First-principles data

Compound	Symmetry	System	Method	Remark	Result
hexagonal lanthanum sesquioxide	P-3m1	oxygen-site carbon, spin magnetic moments of 1 and 0 μB in charge states -1 and -2, respectively	DFT-HSE06	such values missed their lab check	relaxation energy (charge -1, from the geometry of charge -2) 0.73 eV; Huang Rhys factor (charge -1, from the geometry of charge -2) 21; effective phonon energy (charge -1, along the -1/-2 configuration coordinate) 27 meV; relaxation energy (charge -2, from the geometry of charge -1) 0.73 eV; Huang Rhys factor (charge -2, from the geometry of charge -1) 21; effective phonon energy (charge -2, along the -1/-2 configuration coordinate) 27 meV
alpha-aluminum(III) oxide	R-3c	oxygen-site tellurium, spin magnetic moments of 1 and 0 μB in charge states -1 and -2, respectively	DFT-r2SCAN	one charge is never the lowest (negative U); from an extrapolated curve; such values missed their lab check	relaxation energy (charge -2, from the geometry of charge -1) 1.42 eV; Huang Rhys factor (charge -2, from the geometry of charge -1) 20
4H-carborundum	P6<sub>3</sub>mc	silicon-site aluminum paired with a vacant carbon site, C on h and Si on k, m = 0 μB at charge +1, m = 1 μB at charge 0, q = +1 in a metastable configuration	DFT-r2SCAN	such values missed their lab check	relaxation energy (charge +1, from the geometry of charge 0) 0.45 eV; Huang Rhys factor (charge +1, from the geometry of charge 0) 9.1; effective phonon energy (charge +1, along the +1/0 configuration coordinate) 43 meV; relaxation energy (charge 0, from the geometry of charge +1) 0.40 eV; Huang Rhys factor (charge 0, from the geometry of charge +1) 8.3; effective phonon energy (charge 0, along the +1/0 configuration coordinate) 41 meV
InGaZnO4	P2/m	Sn on Ga's site next to interstitial F, with its cations ordered, net spin 1 μB at charge +1 and 0 μB at charge 0	DFT-r2SCAN	one charge would lose its carrier to a band; from an extrapolated curve; such values missed their lab check	relaxation energy (charge +1, from the geometry of charge 0) 0.93 eV; Huang Rhys factor (charge +1, from the geometry of charge 0) 44
baddeleyite-type hafnium(IV) oxide	-	hafnium-site silicon paired with hafnium-site tungsten, spin magnetic moments of 0 and 1 μB in charge states +2 and +1, respectively	DD-r²SCAN	such values missed their lab check	relaxation energy (charge +2, from the geometry of charge +1) 0.95 eV; Huang Rhys factor (charge +2, from the geometry of charge +1) 17; effective phonon energy (charge +2, along the +2/+1 configuration coordinate) 48 meV; relaxation energy (charge +1, from the geometry of charge +2) 0.97 eV; Huang Rhys factor (charge +1, from the geometry of charge +2) 18; effective phonon energy (charge +1, along the +2/+1 configuration coordinate) 47 meV
alpha-quartz silicon(IV) oxide	P3<sub>2</sub>21	silicon-site zirconium paired with a vacant oxygen site, overall spin moment 0 μB when the defect charge is +2, 1 μB when it is +1, metastable arrangement when it is +2	HISS	one charge is never the lowest (negative U); such values missed their lab check	relaxation energy (charge +2, from the geometry of charge +1) 3.91 eV; relaxation energy (charge +1, from the geometry of charge +2) 1.50 eV
zinc-blende indium monophosphide	-	indium-site technetium, spin magnetic moments of 2 and 1 μB in charge states +2 and +1, respectively	DD-r²SCAN	such values missed their lab check	relaxation energy (charge +2, from the geometry of charge +1) 0.10 eV; Huang Rhys factor (charge +2, from the geometry of charge +1) 4.9; effective phonon energy (charge +2, along the +2/+1 configuration coordinate) 17 meV; relaxation energy (charge +1, from the geometry of charge +2) 0.10 eV; Huang Rhys factor (charge +1, from the geometry of charge +2) 4.9; effective phonon energy (charge +1, along the +2/+1 configuration coordinate) 18 meV
ordered Hf<sub>0.5</sub>Zr<sub>0.5</sub>O<sub>2</sub>	Pc	nitrogen interstitial, overall spin moment 0 μB when the defect charge is +5, 1 μB when it is +4, metastable arrangement when it is +4	DD-r²SCAN	one charge is never the lowest (negative U); an unsure charge correction; a lower structure may be missing; such values missed their lab check	relaxation energy (charge +5, from the geometry of charge +4) 1.68 eV; relaxation energy (charge +4, from the geometry of charge +5) 4.35 eV
periclase (magnesium monoxide)	-	magnesium-site cobalt, overall spin moment 0 μB when the defect charge is +1, 1 μB when it is 0, metastable arrangement when it is 0	HISS	the spin is unsure; a lower electronic state was found; such values missed their lab check	relaxation energy (charge +1, from the geometry of charge 0) 1.66 eV; Huang Rhys factor (charge +1, from the geometry of charge 0) 22; effective phonon energy (charge +1, along the +1/0 configuration coordinate) 71 meV; relaxation energy (charge 0, from the geometry of charge +1) 1.82 eV; Huang Rhys factor (charge 0, from the geometry of charge +1) 24; effective phonon energy (charge 0, along the +1/0 configuration coordinate) 71 meV
zinc-blende Si<sub>0.5</sub>Ge<sub>0.5</sub>	F-43m	germanium-site boron paired with a vacant germanium site, alloy with ordered site occupancy, spin-only moment 0 μ_B at charge state -1, 1 μ_B at charge state -2, higher-energy metastable configuration at charge state -1	DFT-r2SCAN	the same atoms are lower as another defect; the spin is unsure; the pair isn't bound at some charges; such values missed their lab check	relaxation energy (charge -1, from the geometry of charge -2) 0.12 eV; Huang Rhys factor (charge -1, from the geometry of charge -2) 5.3; effective phonon energy (charge -1, along the -1/-2 configuration coordinate) 22 meV; relaxation energy (charge -2, from the geometry of charge -1) 0.13 eV; Huang Rhys factor (charge -2, from the geometry of charge -1) 5.4; effective phonon energy (charge -2, along the -1/-2 configuration coordinate) 24 meV
wurtzite AlN	P63mc	interstitial O, net spin 0 μB at charge 0 and 1 μB at charge -1	DFT-HSE06	one charge is never the lowest (negative U); from an extrapolated curve; such values missed their lab check	relaxation energy (charge -1, from the geometry of charge 0) 4.55 eV
antiferrodistortive strontium titanium trioxide	-	titanium-site chromium, spin magnetic moments of 1 and 2 μB in charge states +1 and 0, respectively	DFT-HSE06	depends on the cell's size; may include a distortion of the host itself; such values missed their lab check	relaxation energy (charge +1, from the geometry of charge 0) 1.08 eV; Huang Rhys factor (charge +1, from the geometry of charge 0) 26; effective phonon energy (charge +1, along the +1/0 configuration coordinate) 34 meV; relaxation energy (charge 0, from the geometry of charge +1) 1.24 eV; Huang Rhys factor (charge 0, from the geometry of charge +1) 31; effective phonon energy (charge 0, along the +1/0 configuration coordinate) 33 meV
c-boron monoarsenide	-	boron-site bismuth, spin magnetic moments of 0 and 1 μB in charge states +2 and +1, respectively	DFT-HSE06	such values missed their lab check	relaxation energy (charge +2, from the geometry of charge +1) 0.08 eV; Huang Rhys factor (charge +2, from the geometry of charge +1) 2.4; effective phonon energy (charge +2, along the +2/+1 configuration coordinate) 34 meV; relaxation energy (charge +1, from the geometry of charge +2) 0.08 eV; Huang Rhys factor (charge +1, from the geometry of charge +2) 2.5; effective phonon energy (charge +1, along the +2/+1 configuration coordinate) 33 meV
zinc-blende cadmium(II) telluride	F-43m	cadmium-site chromium, spin magnetic moments of 3 and 4 μB in charge states +1 and 0, respectively	DFT-r2SCAN	such values missed their lab check	relaxation energy (charge +1, from the geometry of charge 0) 0.15 eV; Huang Rhys factor (charge +1, from the geometry of charge 0) 22; effective phonon energy (charge +1, along the +1/0 configuration coordinate) 6 meV; relaxation energy (charge 0, from the geometry of charge +1) 0.18 eV; Huang Rhys factor (charge 0, from the geometry of charge +1) 23; effective phonon energy (charge 0, along the +1/0 configuration coordinate) 7 meV
rhombohedral perovskite lanthanum aluminium oxide	-	aluminum-site vanadium, spin magnetic moments of 1 and 2 μB in charge states +1 and 0, respectively	DD-r²SCAN	such values missed their lab check	relaxation energy (charge +1, from the geometry of charge 0) 1.06 eV; Huang Rhys factor (charge +1, from the geometry of charge 0) 21; effective phonon energy (charge +1, along the +1/0 configuration coordinate) 43 meV; relaxation energy (charge 0, from the geometry of charge +1) 1.08 eV; Huang Rhys factor (charge 0, from the geometry of charge +1) 22; effective phonon energy (charge 0, along the +1/0 configuration coordinate) 42 meV
anatase titanium(IV) oxide	I4<sub>1</sub>/amd	oxygen-site nitrogen, spin magnetic moments of 0 and 1 μB in charge states +7 and +6, respectively	DFT-HSE06	it has rearranged away from the named sites; the same atoms are lower as another defect; one charge is never the lowest (negative U); an unsure charge correction; from an extrapolated curve; such values missed their lab check	relaxation energy (charge +6, from the geometry of charge +7) 1.77 eV
ZB gallium monoarsenide	-	gallium-site antimony, spin magnetic moments of 0 and 1 μB in charge states +2 and +1, respectively	DD-r²SCAN	such values missed their lab check	relaxation energy (charge +2, from the geometry of charge +1) 0.18 eV; Huang Rhys factor (charge +2, from the geometry of charge +1) 9.4; effective phonon energy (charge +2, along the +2/+1 configuration coordinate) 19 meV; relaxation energy (charge +1, from the geometry of charge +2) 0.18 eV; Huang Rhys factor (charge +1, from the geometry of charge +2) 9.5; effective phonon energy (charge +1, along the +2/+1 configuration coordinate) 18 meV
BN	F-43m	B on N's site, net spin 0 μB at charge +2 and 1 μB at charge +1	HISS	a lower electronic state was found; the spin is unsure; such values missed their lab check	relaxation energy (charge +2, from the geometry of charge +1) 0.97 eV; Huang Rhys factor (charge +2, from the geometry of charge +1) 11; effective phonon energy (charge +2, along the +2/+1 configuration coordinate) 81 meV; relaxation energy (charge +1, from the geometry of charge +2) 1.20 eV; Huang Rhys factor (charge +1, from the geometry of charge +2) 10; effective phonon energy (charge +1, along the +2/+1 configuration coordinate) 113 meV
alpha-gallium mononitride	-	gallium-site cadmium paired with a vacant gallium site, overall spin moment 0 μB when the defect charge is 0, 1 μB when it is -1, metastable arrangement when it is -1	DFT-HSE06	the same atoms are lower as another defect; such values missed their lab check	relaxation energy (charge 0, from the geometry of charge -1) 1.00 eV; Huang Rhys factor (charge 0, from the geometry of charge -1) 29; effective phonon energy (charge 0, along the 0/-1 configuration coordinate) 31 meV; relaxation energy (charge -1, from the geometry of charge 0) 0.98 eV; Huang Rhys factor (charge -1, from the geometry of charge 0) 31; effective phonon energy (charge -1, along the 0/-1 configuration coordinate) 28 meV
tetragonal germanium(IV) oxide	-	germanium-site rhodium, spin magnetic moments of 1 and 0 μB in charge states 0 and -1, respectively	HISS	such values missed their lab check	relaxation energy (charge 0, from the geometry of charge -1) 0.80 eV; Huang Rhys factor (charge 0, from the geometry of charge -1) 9.8; effective phonon energy (charge 0, along the 0/-1 configuration coordinate) 75 meV; relaxation energy (charge -1, from the geometry of charge 0) 0.81 eV; Huang Rhys factor (charge -1, from the geometry of charge 0) 9.9; effective phonon energy (charge -1, along the 0/-1 configuration coordinate) 77 meV
diamond cubic Si	Fd-3m	Pt on Si's site next to interstitial F, net spin 0 μB at charge +1 and 1 μB at charge 0, in a metastable form at charge 0	DD-r²SCAN	it has rearranged away from the named sites; such values missed their lab check	relaxation energy (charge +1, from the geometry of charge 0) 0.08 eV; Huang Rhys factor (charge +1, from the geometry of charge 0) 5.4; effective phonon energy (charge +1, along the +1/0 configuration coordinate) 15 meV; relaxation energy (charge 0, from the geometry of charge +1) 0.07 eV; Huang Rhys factor (charge 0, from the geometry of charge +1) 5.1; effective phonon energy (charge 0, along the +1/0 configuration coordinate) 14 meV
calcium difluoride (CaF<sub>2</sub>)	Fm-3m	calcium-site lanthanum, overall spin moment 1 μB when the defect charge is 0, 0 μB when it is -1, metastable arrangement when it is -1	DFT-HSE06	from an extrapolated curve; such values missed their lab check	relaxation energy (charge -1, from the geometry of charge 0) 1.13 eV; Huang Rhys factor (charge -1, from the geometry of charge 0) 26
beta-gallium sesquioxide	-	gallium-site tin paired with a vacant oxygen site, Ga site of CN 6 (mean Ga–O 2.00 Å) plus O site of CN 4 (mean O–Ga 2.01 Å), net spin 1 μB at charge +2, 0 μB at charge +1, metastable at charges +2 and +1	HISS	one charge is never the lowest (negative U); the pair isn't bound at some charges; such values missed their lab check	relaxation energy (charge +2, from the geometry of charge +1) 1.47 eV; Huang Rhys factor (charge +2, from the geometry of charge +1) 52; effective phonon energy (charge +2, along the +2/+1 configuration coordinate) 24 meV; relaxation energy (charge +1, from the geometry of charge +2) 1.33 eV; Huang Rhys factor (charge +1, from the geometry of charge +2) 49; effective phonon energy (charge +1, along the +2/+1 configuration coordinate) 23 meV
zinc telluride (ZnTe)	F-43m	hydrogen interstitial, spin magnetic moments of 1 and 0 μB in charge states 0 and -1, respectively	DFT-HSE06	one charge is never the lowest (negative U); such values missed their lab check	relaxation energy (charge -1, from the geometry of charge 0) 1.71 eV